{"compound": "4H-silicon carbide", "system": "O_C–N_C, C h site and C k site, spin polarization 1 μB at q=0, 0 μB at q=-1, metastable atomic arrangement at q=0", "method": "HISS + one-dimensional multiphonon theory with HSE06 coupling", "remark": "one charge is never the lowest (negative U); it has rearranged away from the named sites; one vibration describes it poorly; such values missed their lab check badly, and real capture can be far faster", "direct nonradiative multiphonon electron capture cross section at T = 300 K, initial charge state 0 [cm²]": 1e-16}